DFT results

TiFe3Co2(100) surface in Cmmm, film thickness 4.0 Å by AM05 (remark: doubtful) → work function 4.23 eV